Computed values

formula & case & method & remark & oxygen-17 quadrupolar coupling C_Q [MHz] & quadrupole asymmetry parameter η \\
\hline
amorphous InGaZnO4 of low density (5.24 g/cm³) & O atom (bonded to 1 In, 1 Ga and 1 Zn; 3.74 Å from the defect) at interstitial H (charge +1; as a hydroxyl; nearest metals Zn at 2.6 Å, In at 2.6 Å, In at 2.7 Å, Zn at 2.9 Å and Zn at 3.1 Å) & r2SCAN & such values missed their lab check; a learned potential made the glass & 5.57 & 0.68 \\